DFT results

At the r²SCAN+rVV10//rev-vdW-DF2 level, the reaction Ir(CH3C(O)CHC(CH2)O)(acac)* → Ir(acac)* + CH3C(O)CHC(CH2)O* on Si-terminated IrSi(011) (axes b < a < c) (acac: acetylacetonate) (remark: the same calculation in rev-vdW-DF2 missed its lab check; the barrier may be too low, as DFT didn't follow the whole path; the barrier may be far too high, as the path may not begin at the reactant's lowest pose) shows an activation barrier from the adsorbed reactant of 1.24 eV.

According to PBEsol on HSE06 geometries, an indium monovacancy in GaInO$_{4}$Zn (P2/m, No. 10) (Ga and Zn ordered in rows, charge -2, spin 1/2, on the In site with 6 O at a mean 2.19 Å, about Cs symmetry, nucleus: In with 6 O at 2.13 to 2.23 Å, 5.07 Å from the atom with the most spin, mean of 2 alike) has a net spin on the atom (in its Voronoi cell) of 0.000 electrons.

According to r²SCAN+rVV10, the etch step (*O)3Si(OH) + HF(g) → (*O)3SiF + H2O(g) (HF replacing OH) on TMS-functionalized amorphous SiO$_{2}$ with 2.1 O-TMS groups/nm² and 2.1 OH groups/nm² (Si site, reactant r(Si-O) = 1.60, 1.61, 1.62, 1.65 Å, rupture of the 1.62 Å bond, A$_{cell}$ = 1.45 nm²) (remark: one patch of a glass that a learned potential made; one site of one small amorphous model) has a change in the cell's outward dipole (after the step, with any gaseous product gone, from the surface before the step) of 0.14 e Å.

According to r²SCAN+rVV10, O-doped zinc-blende Al$_{0.67}$Sc$_{0.33}$N with 6.25% anion substitution and compensating cation vacancies on 2.08% of cation sites (fully relaxed Al$_{31}$Sc$_{16}$N$_{45}$O$_{3}$ supercell, one special quasi-random structure) has a volume per cation site of 23.21 Å³.